| Formula | Space group | Case | Functional | Remark | Result |
|---|---|---|---|---|---|
| ordered Sn$_{0.4375}$Ge$_{0.1875}$Si$_{0.375}$ | Pm | +3% biaxial strain in the (010) plane | LDA | - | electronic DOS in a window of about ±0.4 eV centered on the Fermi energy 0.188 states/eV per atom |
| ordered In$_{0.5}$Ga$_{0.5}$P$_{0.5}$Sb$_{0.5}$ | P3m1 | on the lattice of InGaAsSb | PBE | - | average nearest-neighbour interatomic distance 2.564 angstrom; mean P-site bond distance (CN = 4) 2.610 angstrom |
| MgAs$_2$O$_5$ | Cmcm | - | PBEsol | - | crystallographic density D$_x$ 4.455 g/cm3; average nearest-neighbour interatomic distance 1.894 angstrom; cell parameter a 3.784 angstrom; cell length b 9.693 angstrom; unit-cell edge length c 10.33 angstrom; mean As-site bond distance (CN = 6) 2.024 angstrom |
| YLuSi2O7 | C2 | +1% uniaxial strain along [001] | PBE | - | average electron effective mass 0.48 m₀ |
| monoclinic InGaO3 | C2/m | +4.5% biaxial strain in the (010) plane | PBEsol | doubtful | hole conductivity effective mass (directional harmonic mean) 5.023 m₀ |
| AlB$_3$N$_3$P | Pmm2 | at 3 GPa | GFN1-xTB (tight binding) | - | average electron effective mass 0.57 m₀ |
| TlGaSSe | P3m1 | +0.75% biaxial strain in the (0001) plane | r²SCAN+rVV10 | - | calculated band gap 0.3 eV |
| CaAgGe | P$\bar{6}$2m | - | PET-OMAD-S (machine-learned potential) | - | formation enthalpy -0.5 eV atom⁻¹ |